First-principles data

| crystal | space group | case | theory | remark | surface energy σ [J/m2] |
|---|---|---|---|---|---|
| NiRhRu₄ | P3m1 | (112̄0) face, 4.0 Å film | HISS | doubtful: it includes the strain energy of another functional's geometry | 3.10 |
| CrV₇ | I4/mmm | (100) face, 8.3 Å film | r²SCAN | - | 2.70 |
| CdS₄Zn₃ | R3m | (112̄0) face, 7.7 Å film | HSE06 | - | 0.37 |
| In2BiTe | Cmcm | (001) surface, 12.4 Å film | PET-OMat-S (machine-learned potential) | - | 0.12 |